Computed values

1. tetragonal Cs$_2$Cd$_2$AsBi (space group #99): PET-OMAD-S (machine-learned potential) (remark: without LO-TO splitting) highest zone-center phonon 147 cm-1
2. hexagonal TiWIr$_6$ (space group #187): SevenNet-0 (machine-learned potential) elastic constant C44 84.88 GPa, Poisson's ratio (Hill average) 0.372, longitudinal speed of sound in a polycrystal 4.713 km/s, transverse speed of sound in a polycrystal 2.127 km/s, elastic Debye temperature 291.2 K
3. rhombohedral FeCuSbAsS$_6$ (space group #146): HSE06 density of states within about 0.2 eV of the Fermi level 0.182 states/eV per atom, spin polarisation near the Fermi level 55.69 %, largest spin moment on one atom 0.393 μB
4. TaWO5 (space group C2/c): LAK (remark: doubtful: it includes the strain energy of another functional's geometry) formation energy -2.65 eV/atom